{"compound": "monoclinic ordered CdS0.5Se0.5", "space_group": "Cm", "system": "Cm order with 44% unlike pairs", "method": "PET-OMAD-S (machine-learned potential)", "heat of formation [eV per atom]": -0.59}
{"compound": "tetragonal MnRuCo2Pt2Ni2", "space_group": "P4/mmm", "system": "-2.4% biaxial strain in the (001) plane", "method": "r²SCAN", "average volume per atom [Å3/atom]": 12.6}
{"compound": "rhombohedral CsMnCl3", "space_group": "R-3m", "system": "-1.5% uniaxial strain along [1-100]", "method": "PBEsol", "remark": "not the ground state; doubtful", "harmonic mean of the directional hole effective masses [m₀]": 1.382}
{"compound": "α-WO3", "space_group": "P4/nmm", "system": "-2% biaxial strain in the (110) plane", "method": "WC", "theoretical E_g [eV]": 0.58, "measured": "unstrained WO3 (phase not stated): band gap 2.7 eV (indirect, approximate)"}
{"compound": "SnGe2Se2Te", "space_group": "P3m1", "method": "rev-vdW-DF2", "lattice parameter a [Å]": 4.139, "c lattice constant [Å]": 10.53, "density [g/cm3]": 5.841, "nearest-neighbor distance averaged over all atoms [Å]": 2.813}
{"compound": "cubic SrPbTi2O6", "space_group": "Fm-3m", "method": "r²SCAN", "electron effective mass [m₀]": 0.64}
{"compound": "tetragonal BaPbHf2O6", "space_group": "P4/mmm", "system": "at 5 GPa", "method": "PBEsol", "remark": "doubtful", "harmonic mean of the directional hole effective masses [m₀]": 1.528}
{"compound": "AgCuCl2", "space_group": "R-3m", "method": "PBEsol", "heat of formation [eV per atom]": -0.35}